Simulation summary

[hybrid DFT (HSE06)] tetragonal BiAsO₄ [I4₁/a, no. 88]: electron band mass = 0.54 m_e
[hybrid DFT (HSE06)] SrGe5Te6 [C2/m], on the lattice of SrSn5Te6: electron band mass = 0.21 m_e
[DFT (PBEsol)] rhombohedral ZnInPTe [R3m, no. 160]: electron band mass = 0.05 m_e
[HLE16] trigonal ordered Ga₀.₅Sc₀.₅N [P3̄m1, no. 164]: electron band mass = 0.28 m_e